First-principles data

compound	symmetry	case	method	remark	result
CuAl$_2$	I4/mcm, #140	Mn_Cu + H_i defect complex, θ structure, 96-site cell, d = 4.38 Å, no host atom neighbouring both, H with 2 Al neighbours	r2SCAN	-	change in the relaxation volume on pairing -0.6 Å³; largest displacement of a host atom 0.27 Å; Bader charge of Mn -1.85 e; shortest Mn-Cu distance 2.42 Å; displacement of Mn off the lattice site 0.01 Å; Bader charge of H -0.92 e
gas-phase abstraction Rh(EtCp)(chd) + CH3 → Rh(cyclo[C(CH2CH2)CHCHCHCH])(chd) + CH4	-	chd: 1,3-cyclohexadiene	r²SCAN-D4//ωB97X-D3(BJ)	the same calculation in ωB97M-V missed its lab check on transition metals' reaction enthalpies	reaction enthalpy at 298 K -20.1 kJ/mol